DFT results

- BaLaZnRuO₆ (space group P1): r2SCAN shifted to the HSE06 gap calculated offset of the absorption onset above the band gap 0.12 eV, photon energy hν at the 10 per micron onset of direct absorption 2.97 eV, α_dir(589 nm) 0.00 per μm, theoretical maximum power conversion efficiency of a 0.5 μm thick solar cell from direct absorption 7.6 %